Computed values

[PBEsol] IrCoCdSi (P4mm), (110) surface, 8.0 Å film: calculated band gap = 0.00 eV
[PBE] baddeleyite-type titanium(IV) oxide (P2₁/c, no. 14), (001) face, film thickness 4.9 Å: electron affinity = 4.61 eV; vs experimental value: TiO2 (phase not stated): electron affinity 4.1 eV (from conduction band minimum versus vacuum)